crystal, symmetry, method, remark, onset of direct absorption at 1 per μm [eV], calculated onset above band gap [eV], onset of direct absorption at 10 per μm [eV], direct absorption at 589 nm [per μm], efficiency of an ideal solar cell 0.5 μm thick by direct absorption [%]
Sn3MoF9, "Cc, monoclinic", r²SCAN+U shifted to the HSE06 gap, -, 3.33, 0.16, 3.95, 0.00, 2.0
BaMgCdBr6, "P-31c, trigonal", r²SCAN+rVV10 shifted to the HSE06 gap, -, 4.91, 0.14, 5.21, 0.00, 0.0
RbGdTe2O8, "C2/c, monoclinic", r²SCAN shifted to the HSE06 gap, -, 4.10, 0.22, 4.76, 0.00, 0.0
C10H11CdNO8, "P-1, triclinic", r²SCAN+rVV10 shifted to the HSE06 gap, -, 3.82, 0.05, 4.06, 0.00, 0.2
CeNiV2O8, "P-3m1, trigonal", r²SCAN+U shifted to the HSE06 gap, -, 3.27, 0.19, 3.70, 0.00, 2.3
CaMgB2O5, P21/c, r²SCAN shifted to the HSE06 gap, -, 7.88, 0.52, 8.49, 0.00, 0.0
Bi3OBr7, "P3m1, trigonal", r²SCAN+rVV10 shifted to the HSE06 gap, -, 3.30, 0.55, 3.52, 0.00, 2.1
Dy2Te5O13, "P-1, triclinic", r²SCAN+rVV10 shifted to the HSE06 gap, 4f levels left out, 4.27, 0.09, 4.47, 0.00, 0.0
CaCr2O6, "C2/m, monoclinic", r²SCAN+U shifted to the HSE06 gap, -, 2.80, 0.24, 2.98, 0.00, 6.0
PaO2Cl, Cmcm, r²SCAN shifted to the HSE06 gap + spin-orbit coupling, -, 4.17, 0.28, 4.41, 0.00, 0.0
Cs3In2F9, "P-3m1, trigonal", r²SCAN shifted to the HSE06 gap, -, 6.38, 0.20, 7.79, 0.00, 0.0
Ba2SrTi2O7, "I4/mmm, tetragonal", r²SCAN shifted to the HSE06 gap, -, 3.66, 0.21, 4.26, 0.00, 0.5
C10H10CuN2O6P2, P-1, r²SCAN+rVV10 shifted to the HSE06 gap, -, 5.73, 1.42, 6.58, 0.00, 0.0
C8H18Si2, P21/c, r²SCAN+rVV10 shifted to the HSE06 gap, -, 6.33, 0.05, 6.40, 0.00, 0.0
Li2GdYF8, I-4, r²SCAN shifted to the HSE06 gap, -, 10.18, 0.04, 11.72, 0.00, 0.0
CsCmNb2O7, "Pmc21, orthorhombic", r²SCAN shifted to the HSE06 gap, -, 4.11, 0.44, 5.19, 0.00, 0.2
CdCoP2O7, "P1, triclinic", r²SCAN+U shifted to the HSE06 gap, -, 5.47, 0.69, 6.63, 0.00, 0.0
CsRa2Nb3O10, "P4/mmm, tetragonal", r²SCAN shifted to the HSE06 gap, -, 3.77, 0.90, 4.16, 0.00, 0.6
K2TlInCl6, "R3, rhombohedral", r²SCAN+rVV10 shifted to the HSE06 gap, -, 4.30, 0.36, 4.31, 0.00, 0.0
K3Sr2AmO6, "C2/m, monoclinic", r²SCAN shifted to the HSE06 gap, -, 2.91, 0.07, 4.27, 0.00, 3.9
NiCrO4·H2O, C2/c, r²SCAN+U shifted to the HSE06 gap, -, 3.40, 0.09, 3.64, 0.00, 1.7
Sr2GaSbO6, P21/c, r²SCAN shifted to the HSE06 gap, -, 3.80, 0.55, 4.68, 0.00, 0.3
K3MgIn3Br8, "R-3m, rhombohedral", r²SCAN+rVV10 shifted to the HSE06 gap, -, 3.70, 0.08, 4.05, 0.00, 0.6
yttrium oxyorthogermanate, "P21/c, monoclinic", r²SCAN shifted to the HSE06 gap, -, 5.83, 0.12, 6.76, 0.00, 0.0